Calculated properties

## Li1 Ni2 O4 (P4332)
r2SCAN+U results
magnetic moment per atom: 0.00 μB/atom

## Au1 In3 Sr1 (I4mm)
r2SCAN results
magnetic moment per atom: 0.00 μB/atom

## Al3 Co1 Hf2 (P63/mmc)
r2SCAN results
magnetic moment per atom: 0.29 μB/atom

## ScCoAl (Amm2)
r2SCAN results
remark: the magnetic order is undecided
magnetic moment per atom: 0.33 μB/atom

## Mg1 Mn1 Na2 O4 (P2/m)
r2SCAN+U results
magnetic moment per atom: 0.00 μB/atom

## Fe2 Pt3 (Fdd2)
r2SCAN results
magnetic moment per atom: 1.54 μB/atom

## Al7 Co2 Mn2 (C2/m)
r2SCAN results
magnetic moment per atom: 0.00 μB/atom

## Nb1 O6 Rh1 Sr2 (R-3)
r2SCAN results
magnetic moment per atom: 0.00 μB/atom

## strontium yttrium tantalate (I4/m)
r2SCAN results
magnetic moment per atom: 0.00 μB/atom

## zinc blende aluminum arsenide (F-43m)
r2SCAN+rVV10 results
magnetic moment per atom: 0.00 μB/atom

## SrLaAu3 (Cmcm)
r2SCAN results
magnetic moment per atom: 0.00 μB/atom

## SiAsS (Pnna)
vdW-DF3-opt2 results
magnetic moment per atom: 0.00 μB/atom